BaCu3Al2 (Cmcm) was studied in r2SCAN, where its absorption of a small sphere in water (400 to 700 nm) equals 18 μm²/μm³ and its absorption of a small sphere in water (700 to 1350 nm) equals 6.3 μm²/μm³.